Simulation summary

Task: estimate the r²SCAN+U result for WO(PO4) in P2_12_12_1, no. 19.
Answer: stiffness coefficient c11 130 GPa, stiffness coefficient c12 27.5 GPa, stiffness coefficient c13 9.8 GPa, stiffness coefficient c22 131 GPa, stiffness coefficient c23 51.6 GPa and stiffness coefficient c33 142 GPa